Relaxed structures from a DFT study of In on Ge's site at the 30° Shockley partial in Ge (Fd-3m)

They can include metastable forms and reference structures, such as a clean host or a free molecule. Learned potentials proposed many of the starting structures, and made any amorphous part.

The defect in the dipole's cell (Ge575In), relaxed in r2SCAN:
576
Lattice="21.4749 -19.7064 0.976 20.3655 19.7064 -0.8394 0 0 16.0607" pbc="T T T"
Ge 12.519 9.402 -0.329
Ge 28.77 10.253 -0.283
Ge 17.222 6.144 -0.164
Ge 26.492 6.965 -0.194
Ge 19.523 9.417 -0.152
Ge 26.47 9.414 -0.203
Ge 14.853 10.232 -0.213
Ge 14.877 12.705 -0.193
Ge 21.941 2.86 -0.056
Ge 17.277 3.684 -0.096
Ge 24.244 3.686 -0.085
Ge 24.186 6.141 -0.14
Ge 19.544 6.958 -0.137
Ge 21.843 10.234 -0.149
Ge 21.852 12.693 -0.117
Ge 17.22 13.513 -0.123
Ge 24.166 13.515 -0.147
Ge 24.207 15.972 -0.077
Ge 17.308 15.975 -0.028
Ge 19.638 16.807 -0.014
Ge 19.745 -0.417 0.085
Ge 15.198 0.402 0.071
Ge 22.044 0.404 0.06
Ge 12.933 -0.431 0.152
Ge 12.968 -2.902 0.284
Ge 26.863 -2.866 0.274
Ge 29.334 -6.942 0.42
Ge 10.747 -6.303 0.458
Ge 31.67 -6.084 0.517
Ge 10.74 -3.896 0.456
Ge 31.652 -3.579 0.472
Ge 8.409 -7.022 0.581
Ge 6.143 -2.895 0.699
Ge 34.04 -2.836 0.875
Ge 6.205 -0.409 0.875
Ge 3.948 0.43 0.976
Ge 41.3 -0.425 1.116
Ge 39.016 0.418 1.179
Ge 4.234 2.888 1.205
Ge 34.268 -0.387 1.347
Ge 6.603 3.69 1.28
Ge 6.65 6.158 1.369
Ge 34.563 3.771 1.502
Ge 34.584 6.209 1.544
Ge 8.998 6.943 1.58
Ge 11.35 10.269 1.639
Ge 32.257 2.998 1.717
Ge 29.957 7.011 1.671
Ge 29.942 9.45 1.693
Ge 9.599 -0.654 1.791
Ge 11.434 2.808 1.752
Ge 13.756 3.663 1.834
Ge 13.714 6.127 1.75
Ge 27.661 6.166 1.806
Ge 16.04 6.956 1.828
Ge 16.028 9.421 1.808
Ge 25.311 10.23 1.814
Ge 25.312 12.68 1.84
Ge 18.456 2.861 1.936
Ge 25.415 2.869 1.925
Ge 20.768 3.68 1.939
Ge 27.705 3.715 1.863
Ge 20.71 6.137 1.879
Ge 23.023 6.955 1.868
Ge 23 9.41 1.855
Ge 18.357 10.234 1.855
Ge 18.374 12.697 1.888
Ge 20.7 13.516 1.901
Ge 30.091 -0.393 2.01
Ge 25.55 0.411 2.015
Ge 20.764 15.976 1.985
Ge 23.083 16.807 1.958
Ge 16.285 -0.424 2.131
Ge 23.25 -0.415 2.059
Ge 11.748 0.381 2.133
Ge 18.584 0.406 2.089
Ge 18.769 -16.815 2.2
Ge 21.09 -15.985 2.175
Ge 21.058 -3.689 2.213
Ge 16.418 -2.88 2.223
Ge 23.366 -2.871 2.219
Ge 21.142 -13.525 2.252
Ge 16.527 -12.688 2.31
Ge 23.467 -12.706 2.266
Ge 16.527 -10.237 2.335
Ge 23.485 -10.243 2.298
Ge 18.838 -9.42 2.295
Ge 25.814 -9.429 2.344
Ge 18.814 -6.965 2.281
Ge 25.803 -6.963 2.322
Ge 14.172 -6.167 2.347
Ge 21.127 -6.146 2.269
Ge 14.126 -3.712 2.289
Ge 28.084 -3.675 2.315
Ge 28.132 -6.143 2.401
Ge 9.583 -3.01 2.43
Ge 30.41 -2.822 2.407
Ge 32.243 0.641 2.356
Ge 30.495 -10.276 2.509
Ge 11.896 -9.461 2.457
Ge 11.881 -7.022 2.479
Ge 32.84 -6.948 2.566
Ge 7.255 -6.218 2.608
Ge 7.279 -3.779 2.651
Ge 35.19 -6.164 2.782
Ge 7.579 0.377 2.799
Ge 35.236 -3.694 2.871
Ge 37.61 -2.899 2.948
Ge 2.835 -0.425 2.978
Ge 0.55 0.418 3.043
Ge 37.895 -0.439 3.177
Ge 35.635 0.396 3.278
Ge 7.802 2.825 3.27
Ge 35.698 2.883 3.454
Ge 10.176 6.081 3.623
Ge 33.429 7.012 3.571
Ge 10.173 3.584 3.684
Ge 31.099 3.884 3.692
Ge 31.091 6.291 3.691
Ge 12.512 6.937 3.725
Ge 12.513 9.424 3.679
Ge 28.787 10.237 3.732
Ge 26.499 6.979 3.819
Ge 26.474 9.427 3.812
Ge 14.85 10.241 3.802
Ge 14.869 12.715 3.832
Ge 14.951 2.845 3.882
Ge 28.867 2.893 3.861
Ge 17.271 3.676 3.922
Ge 24.249 3.685 3.929
Ge 17.217 6.137 3.852
Ge 24.196 6.142 3.873
Ge 19.539 6.953 3.879
Ge 19.524 9.414 3.863
Ge 21.844 10.233 3.865
Ge 21.86 12.693 3.896
Ge 17.211 13.518 3.898
Ge 24.178 13.514 3.866
Ge 24.236 15.974 3.932
Ge 28.907 0.421 3.991
Ge 21.946 2.864 3.957
Ge 17.266 15.981 3.986
Ge 19.606 16.807 4.001
Ge 19.79 -0.414 4.086
Ge 26.64 -0.413 4.075
Ge 15.075 0.394 4.12
Ge 22.088 0.409 4.062
Ge 22.223 -16.816 4.177
Ge 17.635 -15.981 4.23
Ge 24.561 -15.985 4.196
Ge 17.586 -3.697 4.232
Ge 24.558 -3.693 4.243
Ge 19.884 -2.871 4.204
Ge 12.766 -0.458 4.231
Ge 17.673 -13.523 4.298
Ge 24.623 -13.523 4.277
Ge 19.988 -12.702 4.268
Ge 26.962 -12.711 4.342
Ge 19.996 -10.243 4.3
Ge 22.316 -9.425 4.302
Ge 15.345 -6.973 4.343
Ge 22.295 -6.966 4.287
Ge 17.651 -6.151 4.289
Ge 24.617 -6.152 4.314
Ge 12.97 -2.905 4.308
Ge 26.875 -2.864 4.284
Ge 13.067 -10.264 4.434
Ge 26.989 -10.24 4.367
Ge 15.367 -9.423 4.352
Ge 29.337 -6.943 4.439
Ge 29.329 -9.428 4.489
Ge 10.699 -6.173 4.483
Ge 31.678 -6.094 4.539
Ge 10.682 -3.711 4.489
Ge 31.685 -3.598 4.466
Ge 8.406 -7.022 4.598
Ge 6.192 -2.925 4.704
Ge 6.404 -0.458 4.82
Ge 34.076 -2.861 4.884
Ge 4.103 0.41 4.94
Ge 32.309 0.635 4.924
Ge 41.228 -0.426 5.173
Ge 4.258 2.879 5.208
Ge 34.447 -0.427 5.26
Ge 38.94 0.413 5.251
Ge 6.618 3.681 5.276
Ge 6.659 6.152 5.373
Ge 34.585 3.774 5.481
Ge 32.29 2.987 5.6
Ge 34.592 6.211 5.552
Ge 9.004 6.941 5.59
Ge 29.953 7.016 5.739
Ge 29.942 9.453 5.737
Ge 11.348 10.272 5.659
Ge 11.403 2.79 5.781
Ge 13.739 3.643 5.847
Ge 13.703 6.112 5.76
Ge 27.655 6.169 5.82
Ge 16.032 6.948 5.842
Ge 16.025 9.416 5.82
Ge 25.31 10.227 5.833
Ge 30.259 -0.366 5.92
Ge 18.461 2.862 5.949
Ge 25.409 2.87 5.945
Ge 27.698 3.718 5.858
Ge 20.713 6.138 5.893
Ge 23.025 6.955 5.88
Ge 22.999 9.41 5.869
Ge 18.357 10.229 5.866
Ge 18.378 12.692 5.898
Ge 25.306 12.676 5.864
Ge 20.705 13.515 5.91
Ge 20.771 3.681 5.954
Ge 20.774 15.975 5.979
Ge 23.095 16.808 5.956
Ge 16.324 -0.424 6.099
Ge 23.22 -0.416 6.103
Ge 18.613 0.407 6.072
Ge 25.511 0.413 6.078
Ge 18.754 -16.819 6.223
Ge 21.079 -15.984 6.198
Ge 21.055 -3.691 6.221
Ge 16.423 -2.88 6.233
Ge 23.361 -2.872 6.223
Ge 21.136 -13.524 6.271
Ge 16.532 -12.685 6.319
Ge 23.462 -12.701 6.285
Ge 16.527 -10.234 6.35
Ge 23.485 -10.238 6.314
Ge 18.839 -9.42 6.312
Ge 18.812 -6.965 6.301
Ge 25.81 -6.955 6.338
Ge 21.125 -6.148 6.288
Ge 14.132 -3.715 6.313
Ge 28.103 -3.656 6.328
Ge 11.574 0.355 6.255
Ge 11.896 -9.463 6.444
Ge 25.816 -9.422 6.363
Ge 11.885 -7.026 6.442
Ge 14.178 -6.169 6.355
Ge 28.143 -6.13 6.417
Ge 30.444 -2.805 6.382
Ge 30.495 -10.279 6.526
Ge 32.833 -6.944 6.601
Ge 7.247 -6.223 6.63
Ge 9.55 -3 6.581
Ge 7.257 -3.787 6.702
Ge 35.181 -6.159 6.813
Ge 35.217 -3.688 6.923
Ge 2.903 -0.424 6.932
Ge 7.393 0.414 6.923
Ge 37.583 -2.889 6.979
Ge 0.616 0.418 7.008
Ge 37.74 -0.418 7.245
Ge 9.529 -0.648 7.255
Ge 7.765 2.846 7.304
Ge 35.434 0.443 7.367
Ge 35.654 2.912 7.479
Ge 10.166 6.082 7.642
Ge 33.432 7.013 7.581
Ge 10.154 3.589 7.706
Ge 31.157 3.697 7.694
Ge 31.14 6.16 7.698
Ge 12.51 6.921 7.734
Ge 12.521 9.398 7.682
Ge 28.771 10.252 7.749
Ge 26.492 6.964 7.838
Ge 26.47 9.414 7.829
Ge 14.852 10.235 7.814
Ge 14.875 12.708 7.848
Ge 29.058 0.477 7.929
Ge 14.963 2.85 7.894
Ge 28.858 2.914 7.857
Ge 17.277 3.685 7.935
Ge 24.244 3.686 7.946
Ge 17.222 6.144 7.866
Ge 24.186 6.141 7.89
Ge 19.543 6.958 7.894
Ge 19.522 9.418 7.88
Ge 21.842 10.234 7.882
Ge 21.851 12.694 7.913
Ge 17.219 13.515 7.904
Ge 24.166 13.515 7.884
Ge 21.941 2.861 7.974
Ge 17.306 15.977 7.977
Ge 24.207 15.972 7.953
Ge 19.638 16.807 7.999
Ge 19.745 -0.417 8.115
Ge 26.76 -0.409 8.052
Ge 15.199 0.402 8.102
Ge 22.044 0.404 8.092
Ge 22.238 -16.816 8.182
Ge 17.612 -15.985 8.25
Ge 24.574 -15.988 8.199
Ge 17.585 -3.694 8.25
Ge 24.547 -3.686 8.243
Ge 19.887 -2.873 8.222
Ge 12.933 -0.431 8.183
Ge 17.662 -13.525 8.315
Ge 24.629 -13.526 8.285
Ge 19.98 -12.705 8.286
Ge 19.996 -10.244 8.315
Ge 22.315 -9.425 8.318
Ge 22.302 -6.964 8.301
Ge 17.641 -6.151 8.307
Ge 24.624 -6.147 8.329
Ge 12.969 -2.902 8.317
Ge 26.861 -2.866 8.282
Ge 26.968 -12.72 8.351
Ge 13.051 -10.246 8.448
Ge 26.991 -10.247 8.381
Ge 15.362 -9.429 8.368
Ge 15.335 -6.978 8.361
Ge 29.328 -9.431 8.505
Ge 29.332 -6.945 8.458
Ge 10.747 -6.303 8.49
Ge 10.74 -3.896 8.488
Ge 31.643 -3.578 8.48
Ge 8.409 -7.023 8.612
Ge 31.666 -6.084 8.572
Ge 6.143 -2.895 8.729
Ge 34.032 -2.844 8.937
Ge 6.205 -0.409 8.905
Ge 3.948 0.428 9.005
Ge 41.298 -0.426 9.14
Ge 39.013 0.417 9.206
Ge 4.233 2.886 9.235
Ge 6.602 3.687 9.31
Ge 34.26 -0.391 9.391
Ge 6.648 6.153 9.399
Ge 34.559 3.771 9.527
Ge 34.583 6.209 9.571
Ge 8.997 6.938 9.609
Ge 29.959 7.008 9.703
Ge 29.943 9.448 9.725
Ge 11.36 10.24 9.653
Ge 9.599 -0.654 9.822
Ge 11.433 2.809 9.782
Ge 32.258 2.988 9.753
Ge 13.711 6.131 9.776
Ge 27.665 6.157 9.833
Ge 16.025 9.422 9.837
Ge 25.311 10.228 9.846
Ge 13.754 3.666 9.861
Ge 27.711 3.702 9.888
Ge 20.71 6.137 9.911
Ge 16.038 6.957 9.857
Ge 23.024 6.955 9.899
Ge 23 9.411 9.886
Ge 18.354 10.237 9.883
Ge 18.372 12.701 9.917
Ge 25.312 12.679 9.872
Ge 20.699 13.518 9.93
Ge 30.064 -0.362 10.006
Ge 25.555 0.41 10.046
Ge 18.457 2.862 9.967
Ge 25.418 2.867 9.953
Ge 20.77 3.679 9.971
Ge 20.757 15.978 10.008
Ge 23.078 16.807 9.985
Ge 23.254 -0.417 10.088
Ge 18.586 0.406 10.121
Ge 18.768 -16.816 10.227
Ge 21.088 -15.986 10.204
Ge 21.068 -3.689 10.239
Ge 23.381 -2.873 10.242
Ge 16.286 -0.422 10.163
Ge 11.748 0.382 10.163
Ge 21.141 -13.526 10.281
Ge 16.526 -12.688 10.34
Ge 23.466 -12.707 10.296
Ge 23.484 -10.244 10.328
Ge 18.839 -9.42 10.326
Ge 18.816 -6.965 10.311
Ge 21.129 -6.147 10.3
Ge 14.128 -3.712 10.322
Ge 28.063 -3.667 10.313
Ge 16.421 -2.878 10.255
Ge 16.527 -10.237 10.365
Ge 25.812 -9.43 10.376
Ge 25.809 -6.963 10.355
Ge 14.173 -6.167 10.378
Ge 28.137 -6.14 10.44
Ge 30.339 -2.764 10.351
Ge 32.232 0.629 10.397
Ge 30.495 -10.283 10.543
Ge 11.896 -9.462 10.488
Ge 11.881 -7.023 10.51
Ge 9.581 -3.01 10.462
Ge 32.844 -6.994 10.606
Ge 7.254 -6.218 10.639
Ge 7.277 -3.779 10.683
Ge 35.184 -6.16 10.82
Ge 7.578 0.376 10.83
Ge 35.276 -3.686 10.925
Ge 37.636 -2.9 10.96
Ge 2.832 -0.426 11.006
Ge 0.546 0.414 11.07
Ge 37.897 -0.439 11.204
Ge 35.645 0.42 11.302
Ge 7.801 2.824 11.301
Ge 35.705 2.898 11.477
Ge 33.43 7.01 11.601
Ge 10.171 3.584 11.715
Ge 31.102 3.878 11.727
Ge 10.175 6.08 11.654
Ge 31.093 6.286 11.723
Ge 12.513 9.417 11.71
Ge 12.512 6.934 11.756
Ge 26.503 6.97 11.849
Ge 26.475 9.421 11.842
Ge 14.849 10.239 11.833
Ge 28.788 10.236 11.762
Ge 14.948 2.85 11.913
Ge 28.869 2.889 11.895
Ge 17.215 6.138 11.882
Ge 24.197 6.14 11.903
Ge 19.538 6.955 11.909
Ge 19.521 9.416 11.893
Ge 21.842 10.235 11.896
Ge 14.87 12.713 11.863
Ge 21.858 12.695 11.926
Ge 17.21 13.52 11.929
Ge 24.176 13.515 11.896
Ge 28.913 0.419 12.026
Ge 21.95 2.862 11.988
Ge 17.27 3.677 11.952
Ge 24.253 3.683 11.96
Ge 17.272 15.984 12.016
Ge 24.228 15.975 11.963
Ge 19.608 16.806 12.031
Ge 19.795 -0.414 12.117
Ge 26.646 -0.414 12.106
Ge 22.094 0.406 12.093
Ge 22.219 -16.821 12.205
Ge 24.556 -15.992 12.226
Ge 19.895 -2.871 12.235
Ge 15.074 0.398 12.151
Ge 17.64 -15.975 12.258
Ge 17.676 -13.519 12.328
Ge 24.616 -13.533 12.307
Ge 19.99 -12.7 12.299
Ge 19.998 -10.241 12.33
Ge 22.317 -9.424 12.332
Ge 22.299 -6.964 12.317
Ge 17.652 -6.151 12.32
Ge 24.621 -6.151 12.345
Ge 17.594 -3.696 12.262
Ge 24.567 -3.691 12.274
Ge 12.97 -2.904 12.338
Ge 26.884 -2.864 12.311
Ge 12.765 -0.457 12.261
Ge 26.952 -12.726 12.372
Ge 26.978 -10.262 12.396
Ge 15.368 -9.424 12.383
Ge 15.346 -6.973 12.373
In 31.718 -3.579 12.445
Ge 13.068 -10.265 12.464
Ge 29.308 -9.453 12.52
Ge 29.343 -6.982 12.471
Ge 10.699 -6.174 12.514
Ge 10.682 -3.711 12.52
Ge 8.406 -7.022 12.629
Ge 31.678 -6.184 12.573
Ge 6.186 -2.925 12.734
Ge 34.18 -2.816 12.948
Ge 6.401 -0.458 12.851
Ge 4.099 0.408 12.97
Ge 32.318 0.606 12.971
Ge 41.229 -0.428 13.203
Ge 4.256 2.877 13.238
Ge 34.495 -0.397 13.298
Ge 38.941 0.413 13.28
Ge 6.616 3.678 13.306
Ge 6.657 6.148 13.404
Ge 34.585 3.771 13.512
Ge 32.292 2.969 13.63
Ge 34.592 6.208 13.582
Ge 9.002 6.937 13.622
Ge 11.355 10.248 13.705
Ge 11.402 2.792 13.812
Ge 13.7 6.119 13.796
Ge 29.953 7.015 13.769
Ge 29.942 9.452 13.766
Ge 13.737 3.648 13.881
Ge 27.704 3.708 13.898
Ge 20.713 6.138 13.922
Ge 27.658 6.161 13.854
Ge 16.031 6.948 13.874
Ge 23.026 6.954 13.909
Ge 16.024 9.415 13.85
Ge 22.999 9.41 13.899
Ge 18.355 10.231 13.897
Ge 25.31 10.225 13.861
Ge 18.378 12.694 13.928
Ge 25.306 12.675 13.893
Ge 20.704 13.515 13.942
Ge 30.249 -0.37 13.977
Ge 18.462 2.862 13.978
Ge 25.413 2.867 13.978
Ge 20.773 3.681 13.982
Ge 20.766 15.976 14.017
Ge 23.089 16.808 13.99
Ge 16.324 -0.423 14.128
Ge 23.226 -0.418 14.137
Ge 18.614 0.407 14.102
Ge 25.518 0.41 14.11
Ge 21.078 -15.985 14.228
Ge 18.755 -16.818 14.253
Ge 21.136 -13.525 14.301
Ge 16.532 -12.685 14.349
Ge 23.461 -12.702 14.315
Ge 23.484 -10.239 14.345
Ge 18.84 -9.419 14.342
Ge 18.814 -6.964 14.331
Ge 21.126 -6.147 14.318
Ge 14.134 -3.715 14.342
Ge 21.065 -3.69 14.256
Ge 16.425 -2.88 14.261
Ge 23.375 -2.874 14.259
Ge 11.573 0.357 14.285
Ge 16.528 -10.235 14.38
Ge 25.815 -9.424 14.391
Ge 25.816 -6.955 14.368
Ge 14.179 -6.17 14.385
Ge 28.148 -6.128 14.438
Ge 28.089 -3.649 14.381
Ge 11.897 -9.465 14.475
Ge 11.886 -7.028 14.472
Ge 30.394 -2.788 14.487
Ge 30.495 -10.285 14.555
Ge 32.837 -6.986 14.62
Ge 9.548 -3 14.61
Ge 7.246 -6.223 14.66
Ge 7.254 -3.786 14.732
Ge 35.177 -6.159 14.838
Ge 35.272 -3.684 14.951
Ge 37.616 -2.892 15.031
Ge 2.902 -0.424 14.964
Ge 0.615 0.417 15.04
Ge 7.391 0.414 14.954
Ge 9.528 -0.647 15.285
Ge 37.751 -0.418 15.28
Ge 7.764 2.846 15.335
Ge 35.456 0.469 15.399
Ge 35.664 2.928 15.514
Ge 33.433 7.011 15.613
Ge 10.153 3.589 15.738
Ge 31.156 3.697 15.718
Ge 10.166 6.082 15.675
Ge 31.14 6.16 15.727
Ge 12.509 6.924 15.779
Ge 14.963 2.85 15.925
Ge 28.859 2.91 15.911
Ge 29.066 0.469 15.983
Ge 26.765 -0.41 16.091
Ge 22.237 -16.817 16.213
Ge 24.574 -15.988 16.23
Ge 17.621 -15.977 16.282
Ge 17.666 -13.52 16.347
Ge 24.629 -13.526 16.315
Ge 19.983 -12.701 16.317
Ge 19.998 -10.242 16.346
Ge 22.317 -9.424 16.349
Ge 22.302 -6.964 16.332
Ge 17.641 -6.151 16.336
Ge 17.585 -3.694 16.279
Ge 24.548 -3.685 16.297
Ge 19.887 -2.873 16.251
Ge 26.968 -12.72 16.381
Ge 26.991 -10.247 16.409
Ge 15.362 -9.43 16.399
Ge 15.335 -6.978 16.391
Ge 24.623 -6.147 16.357
Ge 13.051 -10.248 16.479
Ge 29.328 -9.429 16.531
